First-principles data

Within PBEsol, ordered Ga0.8Al0.2As (space group I-4, tetragonal) ((001) in-plane biaxial strain of +1.5%) (remark: without LO-TO splitting) is found to have a highest-frequency Γ mode without LO–TO splitting of 339 1/cm. Within PET-MAD-S 1.6 (machine-learned potential), Zn3PdGa2Al3 (space group P-62m) (remark: without LO-TO splitting) is found to have a highest-frequency Γ mode without LO–TO splitting of 274 1/cm. Within PET-MAD-S 1.6 (machine-learned potential), Ga3PtAg3Ge2 (space group P-62m, hexagonal) (remark: without LO-TO splitting) is found to have a highest-frequency Γ mode without LO–TO splitting of 182 1/cm. Cd3AuCa (space group I4mm, tetragonal) was studied in r2SCAN (remark: without LO-TO splitting), where its highest-frequency Γ mode without LO–TO splitting equals 156 1/cm.